With r²SCAN, we obtain for Cm2ReO5 [I4/m, tetragonal] a total magnetic moment of 0.00 μB per formula unit. Calculations on BeCrCm3S7 [P63, hexagonal] with r²SCAN yield a total magnetic moment of 0.00 μB per formula unit. With r²SCAN, we obtain for Cm2Cl5 [C2/c, monoclinic] a total magnetic moment of 13 μB per formula unit and a Js of 0.86 T. Calculations on PuCm2O6 [P-3m1, trigonal] with r2SCAN+U yield a total magnetic moment of 16 μB per formula unit, a Js of 1.57 T and a spin polarisation P(EF) of 100 %. Calculations on MgPtCm2O6 [P21/c] with r²SCAN yield a total magnetic moment of 0.00 μB per formula unit. With r²SCAN, we obtain for Cm [Fm-3m] a total magnetic moment of 0.00 μB per formula unit. Calculations on CmBS3 [Pna21, orthorhombic] with r²SCAN yield a total magnetic moment of 0.00 μB per formula unit. Calculations on ThCmO4 [I41/amd, tetragonal] with r²SCAN yield a total magnetic moment of 0.00 μB per formula unit. With r²SCAN, we obtain for Ca2CmSbO6 [Pc, monoclinic] a total magnetic moment of 7 μB per formula unit and a Js of 0.61 T. Calculations on Y2CmN3 [P-3m1, trigonal] with r²SCAN yield a total magnetic moment of 7 μB per formula unit, a Js of 0.90 T and a spin polarisation P(EF) of 94 %. With r²SCAN, we obtain for La3CmO7 [Cmcm, orthorhombic] a total magnetic moment of 5 μB per formula unit and a Js of 0.33 T. With r2SCAN+rVV10, we obtain for LuCmTe3 [Cmcm] a total magnetic moment of 0.00 μB per formula unit. Calculations on CmCl3 [P63/m] with r²SCAN yield a total magnetic moment of 0.00 μB per formula unit. With r²SCAN, we obtain for BaCm2Si2S8 [Cc, monoclinic] a total magnetic moment of 14 μB per formula unit and a Js of 0.51 T. With r²SCAN, we obtain for EuCmO4 [R-3m, rhombohedral] a total magnetic moment of 11 μB per formula unit, a Js of 1.62 T and a spin polarisation P(EF) of 100 %. With r2SCAN+U, we obtain for CeCm(PO4)2 [I-4m2, tetragonal] a total magnetic moment of 6 μB per formula unit and a Js of 0.44 T. With r²SCAN, we obtain for MnCm6Si2S14 [P3, trigonal] a total magnetic moment of 0.00 μB per formula unit. With r²SCAN, we obtain for SrGaCmO4 [I4mm, tetragonal] a total magnetic moment of 0.00 μB per formula unit. Calculations on Cs2AgCmI6 [Fm-3m, cubic] with r2SCAN+rVV10 yield a total magnetic moment of 0.00 μB per formula unit. Calculations on Sr2PtCmO6 [P21/c] with r²SCAN yield a total magnetic moment of 6 μB per formula unit, a Js of 0.50 T and a spin polarisation P(EF) of 100 %. Calculations on CaFe2CmO6 [P-1, triclinic] with r2SCAN+U yield a total magnetic moment of 0.00 μB per formula unit. Calculations on CmFeC2 [Amm2, orthorhombic] with r²SCAN yield a total magnetic moment of 0.00 μB per formula unit. With r²SCAN, we obtain for CmCuZnAs2 [P3m1] a total magnetic moment of 7 μB per formula unit, a Js of 0.82 T and a spin polarisation P(EF) of 100 %. Calculations on Cm6HfO12 [R-3, rhombohedral] with r²SCAN yield a total magnetic moment of 40 μB per formula unit, a Js of 1.67 T and a spin polarisation P(EF) of 100 %. Calculations on Bi2CmO4I [P4/mmm, tetragonal] with r²SCAN yield a total magnetic moment of 0.00 μB per formula unit. Calculations on Sr2Pb2Cu3CmO8 [P2/m] with r2SCAN+U yield a total magnetic moment of 0.00 μB per formula unit. With r2SCAN+U, we obtain for Ba2FeCmO6 [Fm-3m] a total magnetic moment of 10 μB per formula unit, a Js of 0.81 T and a spin polarisation P(EF) of 100 %. Calculations on Ca2CmNbO6 [Pc, monoclinic] with r²SCAN yield a total magnetic moment of 0.00 μB per formula unit. Calculations on CeCmCl5 [P21/m, monoclinic] with r2SCAN+U yield a total magnetic moment of 0.00 μB per formula unit. With r²SCAN, we obtain for NH4CmP4O12 [C2/c, monoclinic] a total magnetic moment of 7 μB per formula unit and a Js of 0.33 T. With r2SCAN+rVV10, we obtain for NaCmI4 [P-1, triclinic] a total magnetic moment of 0.00 μB per formula unit. Calculations on NiPtCm2O6 [P21/c] with r2SCAN+U yield a total magnetic moment of 2 μB per formula unit and a Js of 0.19 T.